DFT results

Formula  Case  Theory  Remark  Result
non-crystalline InGaZnO$_{4}$  O atom (bonded to 1 In and 2 Ga; 3.37 Å from the defect) at interstitial H (charge +1; as a hydroxyl; nearest metals Ga at 2.3 Å, Zn at 2.5 Å, Zn at 2.5 Å, In at 2.6 Å and Zn at 2.7 Å)  DFT-r2SCAN  such values missed their lab check; a learned potential made the glass  ¹⁷O NMR quadrupolar coupling parameter C_Q 5.43 MHz; quadrupolar asymmetry parameter η$_{Q}$ 0.74
amorphous In-Ga-O with In:Ga = 1:1  O atom (bonded to 1 In and 2 Ga at 1.82 to 2.26 Å), defect-free quenched configuration #3  HSE06 on r2SCAN geometries  such values missed their lab check; a learned potential made the glass  ¹⁷O NMR quadrupolar coupling parameter C_Q 6.59 MHz
amorphous 2:1:1 indium-gallium-zinc oxide  O atom (bonded to 1 In and 2 Zn; 3.80 Å from the defect) at interstitial H (charge -1; as a hydroxyl; nearest metals In at 2.7 Å, In at 2.8 Å, In at 2.9 Å, Ga at 2.9 Å and Ga at 2.9 Å)  DFT-r2SCAN  such values missed their lab check; a learned potential made the glass; metals trap two of the electrons, and in HSE06 such forms are almost never as stable as charge +1; includes a lasting rearrangement of the glass; the sign means little, as η is near 1  ¹⁷O NMR quadrupolar coupling parameter C_Q -3.91 MHz; quadrupolar asymmetry parameter η$_{Q}$ 0.92
amorphous 1:3:6 indium-gallium-zinc oxide  O atom (bonded to 2 In and 2 Zn at 2.01 to 2.23 Å), defect-free quenched configuration #1  LAK on r2SCAN geometries  such values missed their lab check; a learned potential made the glass  ¹⁷O NMR quadrupolar coupling parameter C_Q 2.95 MHz
amorphous 2:2:1 indium-gallium-zinc oxide  O atom (bonded to 1 In, 2 Ga and 1 Zn; to 1 In and 3 Ga without the defect; 2.85 Å from the defect) at interstitial H (charge +1; as a hydroxyl; nearest metals Zn at 2.5 Å, Zn at 2.6 Å, Ga at 2.7 Å, In at 2.7 Å and In at 2.9 Å)  HSE06 on r2SCAN geometries  such values missed their lab check; a learned potential made the glass  ¹⁷O NMR quadrupolar coupling parameter C_Q 2.81 MHz
amorphous 5:1:3 indium-gallium-zinc oxide  O atom (bonded to 4 In; 3.26 Å from the defect) at an O vacancy (charge +2; the missing O was bonded to 2 In, 1 Ga and 1 Zn; nearest metals In at 2.3 Å, In at 2.3 Å, Zn at 2.5 Å, Ga at 2.9 Å and In at 3.3 Å)  LAK on r2SCAN geometries  such values missed their lab check; a learned potential made the glass; the structure isn't a minimum in HSE06; includes a lasting rearrangement of the glass  ¹⁷O NMR quadrupolar coupling parameter C_Q -2.69 MHz
amorphous In-Zn-O with In:Zn = 1:5  O atom (bonded to 3 In; 3.13 Å from the defect) at interstitial H (charge -1; as a hydroxyl; nearest metals Zn at 2.4 Å, Zn at 2.5 Å, In at 2.6 Å, Zn at 2.7 Å and In at 2.9 Å)  LAK on r2SCAN geometries  such values missed their lab check; a learned potential made the glass; it may ionize in a larger cell; metals trap two of the electrons, and in HSE06 such forms are almost never as stable as charge +1  ¹⁷O NMR quadrupolar coupling parameter C_Q 3.56 MHz
amorphous 1:3:2 indium-gallium-zinc oxide  O atom (bonded to 2 In and 1 Ga; 3.24 Å from the defect) at interstitial H (charge -1; as H on metal; nearest metals In at 1.8 Å, Zn at 2.0 Å, In at 2.8 Å, Ga at 2.9 Å and Zn at 3.2 Å)  DFT-r2SCAN  such values missed their lab check; a learned potential made the glass; usually not the lowest form at this charge  ¹⁷O NMR quadrupolar coupling parameter C_Q 3.24 MHz; quadrupolar asymmetry parameter η$_{Q}$ 0.43
amorphous In-Ga oxide (In:Ga = 3:1)  O atom (bonded to 2 In and 1 Ga; 3.52 Å from the defect) at an O vacancy holding two H (charge 0; as two H on metals; the missing O was bonded to 2 In and 2 Ga; nearest metals Ga at 2.1 Å, In at 2.1 Å, Ga at 2.2 Å, In at 2.5 Å and Ga at 3.3 Å)  HSE06 on r2SCAN geometries  such values missed their lab check; a learned potential made the glass  ¹⁷O NMR quadrupolar coupling parameter C_Q 4.72 MHz
amorphous In-Zn-O with In:Zn = 1:1  O atom (bonded to 3 In and 1 Zn; 3.50 Å from the defect) at interstitial H (charge -1; as a hydroxyl; nearest metals Zn at 2.5 Å, In at 2.6 Å, In at 2.7 Å, Zn at 2.8 Å and In at 2.8 Å)  DFT-r2SCAN  such values missed their lab check; a learned potential made the glass; it may ionize in a larger cell; metals trap two of the electrons, and in HSE06 such forms are almost never as stable as charge +1; includes a lasting rearrangement of the glass  ¹⁷O NMR quadrupolar coupling parameter C_Q -3.13 MHz; quadrupolar asymmetry parameter η$_{Q}$ 0.51
amorphous 2:1:2 indium-gallium-zinc oxide  O atom (bonded to 2 In and 1 Ga; to 2 In, 1 Ga and 1 Zn without the defect; 2.97 Å from the defect) at an O vacancy (charge +2; the missing O was bonded to 2 Ga and 1 Zn; nearest metals Zn at 2.1 Å, Ga at 2.3 Å, Ga at 2.8 Å, Zn at 3.1 Å and In at 3.1 Å)  DFT-r2SCAN  such values missed their lab check; a learned potential made the glass  ¹⁷O NMR quadrupolar coupling parameter C_Q -3.94 MHz; quadrupolar asymmetry parameter η$_{Q}$ 0.72
amorphous In-Zn-O with In:Zn = 2:1  O atom (bonded to 4 In; 3.72 Å from the defect) at interstitial H (charge -1; as H on metal; nearest metals In at 1.8 Å, In at 1.9 Å, Zn at 2.9 Å, In at 3.0 Å and Zn at 3.4 Å)  LAK on r2SCAN geometries  such values missed their lab check; a learned potential made the glass; usually not the lowest form at this charge  ¹⁷O NMR quadrupolar coupling parameter C_Q -2.32 MHz
amorphous In-Ga-Zn oxide (In:Ga:Zn = 5:1:6)  O atom (bonded to 2 In and 1 Zn; 2.61 Å from the defect) at an O vacancy holding two H (charge 0; as two H on metals; the missing O was bonded to 3 In; nearest metals In at 2.0 Å, In at 2.4 Å, In at 2.5 Å, In at 2.6 Å and In at 3.1 Å)  LAK on r2SCAN geometries  such values missed their lab check; a learned potential made the glass; includes a lasting rearrangement of the glass  ¹⁷O NMR quadrupolar coupling parameter C_Q 4.66 MHz
amorphous 1:2:1 indium-gallium-zinc oxide  O atom (bonded to 3 Ga and 1 Zn at 1.84 to 2.27 Å), defect-free quenched configuration #3  DFT-r2SCAN  such values missed their lab check; a learned potential made the glass  ¹⁷O NMR quadrupolar coupling parameter C_Q 4.15 MHz; quadrupolar asymmetry parameter η$_{Q}$ 0.38
amorphous Ga-Zn-O with Ga:Zn = 1:1  O atom (bonded to 1 Ga and 2 Zn at 1.81 to 1.95 Å), defect-free quenched configuration #1  r2SCAN with semicore states  such values missed their lab check; a learned potential made the glass; the sign means little, as η is near 1  ¹⁷O NMR quadrupolar coupling parameter C_Q -4.62 MHz
non-crystalline Ga$_{2}$O$_{3}$  O atom (bonded to 3 Ga; 3.93 Å from the defect) at interstitial H (charge -1; as a hydroxyl; nearest metals Ga at 2.4 Å, Ga at 2.4 Å, Ga at 2.5 Å, Ga at 2.8 Å and Ga at 3.2 Å)  DFT-r2SCAN  such values missed their lab check; a learned potential made the glass; metals trap two of the electrons, and in HSE06 such forms are almost never as stable as charge +1; includes a lasting rearrangement of the glass  ¹⁷O NMR quadrupolar coupling parameter C_Q 5.16 MHz; quadrupolar asymmetry parameter η$_{Q}$ 0.03